Crystal  Symmetry  Case  Functional  Result
TiTa5W2  I4/mmm  -  r2SCAN meta-GGA  interband ε2 (0.5 eV) 94; interband ε2 (0.75 eV) 28; interband ε2 (1 eV) 23; interband ε2 (1.25 eV) 21; interband ε2 (1.5 eV) 15; interband ε2 (2 eV) 14
BaAsN  C2/m  -  r2SCAN+rVV10  field gradient Vzz (Ba) 9.70 ×10²¹ V/m²; field gradient's asymmetry (Ba) 0.74; quadrupole coupling size (Ba) 55.3 MHz; highest NQR line (Ba) 30.1 MHz; field gradient Vzz (As) 28.1 ×10²¹ V/m²; field gradient's asymmetry (As) 0.53
Ca₄Ag₂AuIn  R3̄m  -  r2SCAN meta-GGA  plasma frequency 3.55 eV; rms Fermi velocity 5.44 ×10⁵ m/s; resistivity times mean free path 24.6 ×10⁻¹⁶ Ω m²; lowest plasma frequency 3.44 eV; highest plasma frequency 3.76 eV; resistivity times mean free path along best axis 23.2 ×10⁻¹⁶ Ω m²
LaRu₂RhGa₄  R3̄m  99Ru Mössbauer spectrum  r2SCAN meta-GGA  isomer shift against Ru metal (Ru) -0.50 mm/s; quadrupole coupling (Ru) 0.09 mm/s; field gradient Vzz (Ru) 1.11 ×10²¹ V/m²; field gradient's asymmetry (Ru) 0.00